Computed values

| Compound | Symmetry | Functional | Result |
|---|---|---|---|
| ZnNiRhO4 | Imma | r2SCAN+U | NN Zn–O separation 1.96 Å; NN Rh–O separation 1.98 Å; NN Ni–O separation 2.01 Å |
| Cs2KLaBr6 | P21/c, monoclinic | r2SCAN+rVV10 | NN La–Br separation 2.92 Å; NN K–Br separation 3.15 Å; NN Cs–Br separation 3.60 Å |
| La2Au4Al3Sn | P-4m2, tetragonal | r2SCAN meta-GGA | NN Au–Al separation 2.52 Å; NN Au–Sn separation 2.73 Å; NN La–Au separation 3.40 Å |
| Ni2Se | Cmcm | r2SCAN+rVV10 | NN Ni–Se separation 2.30 Å |
| CaMgAuIn | C2/m, monoclinic | r2SCAN meta-GGA | NN Mg–Au separation 2.72 Å; NN Au–In separation 2.87 Å; NN Ca–Au separation 3.03 Å |
| Ba2Co3N2 | Cmce, orthorhombic | r2SCAN meta-GGA | NN Co–N separation 1.79 Å; NN Ba–N separation 2.79 Å |
| PdAu2Te6 | P-31m, trigonal | r2SCAN+rVV10 | NN Pd–Te separation 2.72 Å; NN Au–Te separation 2.83 Å |
| ScPtP | P21/m | r2SCAN meta-GGA | NN Pt–P separation 2.39 Å; NN Sc–P separation 2.65 Å |
| YZn2Ge2 | Cmcm, orthorhombic | r2SCAN meta-GGA | NN Zn–Ge separation 2.58 Å; dNN(Ge–Ge) 2.81 Å; NN Y–Ge separation 2.95 Å |
| Rh2ZrIn | Fm-3m, cubic | r2SCAN meta-GGA | NN Rh–In separation 2.80 Å; NN Rh–Zr separation 2.80 Å |
| Rb2KIrO6 | Fm-3m, cubic | r2SCAN meta-GGA | NN Ir–O separation 1.84 Å; NN K–O separation 2.59 Å; NN Rb–O separation 3.15 Å |
| K2NaScCl6 | P21/c, monoclinic | r2SCAN+rVV10 | NN Sc–Cl separation 2.48 Å; NN Na–Cl separation 2.71 Å; NN K–Cl separation 3.11 Å |